DFT results

AcCu₂Al₅ (Immm) / DFT (r2SCAN) / atomic volume 18.2 Å³/atom